DFT (r2SCAN) gives PdAlPb (F-43m, no. 216) an a of 6.334 angstrom, a mass density of 8.901 g/cc, a mean nearest-neighbor separation of 2.743 angstrom and a mean Pd–neighbor distance (8 nearest neighbors) of 2.743 angstrom.